Calculated properties

A surface Al atom (bonded to 3 N, and to N of the adsorbate; 0.1 Å below the adsorbate-free surface's top heavy atom; one of 2 alike) beside intact adsorbed N2H4 on clean AlN(10$\bar{1}$0) (1.08 nm⁻² coverage) was studied in PBEsol ΔSCF on r2SCAN+rVV10 geometries (remark: its lab check passed, but had no case like this; its calibration, in a metal, may not carry over), where its Al 2p3/2 binding energy (referenced to the vacuum level of the adsorbate-free surface, calibrated to one measured line) equals 77.94 eV.